DFT results

Y3Ru4Si12 [Cmce]; DFT-r2SCAN (remark: metallic, and in good metals electrons carry most of the heat); carrier thermal conductivity LσT at 300 K calculated with PBEsol: 5.9 W/mK; bulk-to-shear modulus ratio: 1.50; longitudinal speed of sound: 7.31 km s⁻¹; transverse sound velocity: 4.34 km s⁻¹; average elastic wave velocity v$_m$: 4.80 km s⁻¹; T$_D$: 568 K; amorphous limit of the lattice thermal conductivity: 1.4 W/mK
Tl$_2$Ge$_3$Cl$_8$ [C2/m]; r²SCAN+rVV10; Cl 3p electron count per atom (filled states): 5.4; mean energy of the filled chlorine 3p states measured from the valence band edge: -2.79 eV
Ba$_2$Mg$_2$Zn [C2/c]; DFT-r2SCAN; Ba 5d partial density of states at the Fermi level per eV per Ba atom: 1.12; Zn 3d partial density of states at the Fermi level per eV per Zn atom: 0.004
TlCdNpCl$_6$ [P$\bar{3}$1c]; r²SCAN+rVV10; abs(m$_{spin}$) on Np (SOC): 3.56 μ_B; net spin magnetic moment including spin–orbit interaction: 3.88 μB per formula unit
RbLiS [P4/nmm]; DFT-r2SCAN; bulk-to-shear modulus ratio: 1.66; longitudinal speed of sound: 4.09 km s⁻¹; transverse sound velocity: 2.36 km s⁻¹; average elastic wave velocity v$_m$: 2.62 km s⁻¹; T$_D$: 272 K; amorphous limit of the lattice thermal conductivity: 0.60 W/mK
CoRh$_2$Ir [I$\bar{4}$m2]; DFT-r2SCAN; ε$_2$ at 0.5 eV excluding the intraband (Drude) term: 132; ε$_2$ at 0.75 eV excluding the intraband (Drude) term: 89; ε$_2$ at 1 eV excluding the intraband (Drude) term: 75; ε$_2$ at 1.25 eV excluding the intraband (Drude) term: 69; ε$_2$ at 1.5 eV excluding the intraband (Drude) term: 64; ε$_2$ at 2 eV excluding the intraband (Drude) term: 45
La$_2$CF [R3m]; DFT-r2SCAN; unscreened plasma energy of the conduction electrons: 3.53 eV; lowest unscreened intraband plasma energy over electric-field directions: 1.51 eV; lowest-energy plasmon: 4.91 eV; interband absorption onset energy: 0.77 eV; transparency window width above the plasmon energy: 0.00 eV; α$_s$ (opaque sample): 63 %
SrFe$_3$(PO$_4$)$_3$ [Imma]; r²SCAN+U shifted to the HSE06 gap; zero-frequency electronic refractive index: 1.80; clamped-ion dielectric permittivity ε(∞): 3.24; refractive index n (λ = 589 nm): 1.90; birefringence in the long-wavelength limit: 0.054; Δn(589 nm): 0.169; direct absorption onset at α = 1 μm⁻¹: 2.34 eV
TiS (titanium monosulfide) [I4$_1$md]; DFT-r2SCAN; ε$_2$ at 3 eV excluding the intraband (Drude) term: 11; ε$_2$ at 5 eV excluding the intraband (Drude) term: 7.4
BaRu$_2$BP [I4mm]; DFT-r2SCAN; intraband plasma frequency: 2.69 eV; Fermi-surface rms average of v$_F$: 5.19 ×10⁵ m/s; electrical resistivity times electron MFP: 35.7 ×10⁻¹⁶ Ω m²; minimum plasma frequency: 2.08 eV; ħω_p (max): 2.95 eV; ρ × λ (best axis): 29.8 ×10⁻¹⁶ Ω m²
Ba2AsSe5 [Cm]; r²SCAN+rVV10; E$_f$: -1.19 eV per atom
C10H6Cl4CuI2N2 [C2/m]; r²SCAN+rVV10; average Bader charge of Cu: 1.06 e; average Bader charge of C: 0.20 e; average Bader charge of N: -1.29 e; average Bader charge of H: 0.12 e; average Bader charge of I: 0.19 e; average Bader charge of Cl: -0.40 e
AgAuZn$_6$ [P$\bar{6}$m2]; DFT-r2SCAN; shear modulus μ: 42.2 GPa; Young modulus: 112 GPa; Poisson's ratio: 0.33; ρ$_{calc}$: 9.79 g/cm³; bulk modulus of elasticity: 110 GPa; Ranganathan–Ostoja-Starzewski anisotropy index: 0.06
V2W5 [C2/m]; DFT-r2SCAN; mean imaginary dielectric constant ε₂ due to interband transitions at wavelengths of 800 to 2500 nm: 35
C$_{14}$H$_8$CuF$_4$N$_4$O$_4$ [P$\bar{1}$]; r²SCAN+rVV10; band-gap shift per unit pressure: 18.8 meV/GPa; calculated derivative of the band gap with respect to ln V: -0.26 eV; calculated direct-gap volume deformation potential a$_V$: 1.57 eV; bulk modulus of elasticity: 13.6 GPa
Rb3Tl2US6 [C2/m]; r²SCAN+rVV10; Fermi-level DOS including spin-orbit effects: 0.31 per eV per atom
Y(SeO3)Cl [Pnma]; DFT-HSE06; calculated minimum direct band gap: 6.10 eV; calculated E$_{gap}$ with SO coupling: 6.02 eV
Zr3RhIr2 [Immm]; DFT-r2SCAN (remark: metallic, and in good metals electrons carry most of the heat); bulk-to-shear modulus ratio: 3.27; longitudinal speed of sound: 4.81 km s⁻¹; transverse sound velocity: 2.24 km s⁻¹; average elastic wave velocity v$_m$: 2.53 km s⁻¹; T$_D$: 285 K; amorphous limit of the lattice thermal conductivity: 0.75 W/mK
Li2PbO3 [C2/c]; r²SCAN+SOC; valence-band spin splitting Δ$_v$: 0.00 meV; α (VB spin splitting): 0.00 eV Å; spin splitting Δ$_{CB}$: 0.00 meV; conduction-band spin-splitting coefficient α: 0.00 eV Å
Sc$_5$Rh$_2$ [Ibam]; DFT-r2SCAN; average volume per atom: 20.1 Å^3/atom
Li$_3$GaRh$_2$O$_6$ [C2/m]; DFT-r2SCAN; average Bader charge of Li: 0.91 e; average Bader charge of Ga: 1.93 e; average Bader charge of Rh: 1.28 e; average Bader charge of O: -1.20 e
LaPd$_6$Si$_6$ [Ibam]; DFT-r2SCAN; average volume per atom: 15.7 Å^3/atom
AuSbTe$_2$ [R$\bar{3}$m]; r²SCAN+rVV10; ε$_2$ at 3 eV excluding the intraband (Drude) term: 6.6; ε$_2$ at 5 eV excluding the intraband (Drude) term: 2.4
Fe3Pd4Pt [Pmma]; DFT-r2SCAN; ρλ figure of merit along the worst transport axis: 22.1 ×10⁻¹⁶ Ω m²; transport spin polarisation: 71 %
Ba2ZrS4 [P21/m]; DFT-HSE06; calculated minimum direct band gap: 3.30 eV; calculated E$_{gap}$ with SO coupling: 3.30 eV
SrAu$_2$Sn$_2$ [P4/nmm], tin-119 Mössbauer spectra; DFT-r2SCAN; mean isomer shift δ with respect to CaSnO$_3$ or SnO$_2$: 2.03 mm/s
YbFe$_2$ [P6$_3$/mmc]; DFT-r2SCAN; density of electronic states at ε$_F$: 1.09 per eV per atom
Sc$_4$Pt$_5$ [P6$_3$/mcm]; DFT-r2SCAN; L*: 79; redness (a*): 0.00; b*: 2; CIELAB chroma C*: 2
V6CrMn [Amm2]; DFT-r2SCAN; closest V–V contact distance: 2.51 Å; V–Cr nearest-neighbor distance: 2.54 Å; V–Mn nearest-neighbor distance: 2.55 Å
YCuTe$_2$ [P2/m]; r²SCAN+rVV10; shear modulus μ: 22.8 GPa; Young modulus: 59.4 GPa; Poisson's ratio: 0.30; ρ$_{calc}$: 6.16 g/cm³; bulk modulus of elasticity: 50.1 GPa; Ranganathan–Ostoja-Starzewski anisotropy index: 1.4
K$_2$Ga$_2$O(BO$_3$)$_2$ [P321]; DFT-r2SCAN; average volume of potassium atoms by Bader partitioning: 19.8 Å^3; average volume of gallium atoms by Bader partitioning: 8.7 Å^3; average volume of boron atoms by Bader partitioning: 1.8 Å^3; average volume of oxygen atoms by Bader partitioning: 17.6 Å^3
HfTaNb14 [Cmmm]; DFT-r2SCAN; average Bader charge of Hf: 0.76 e; average Bader charge of Ta: -0.27 e; average Bader charge of Nb: -0.03 e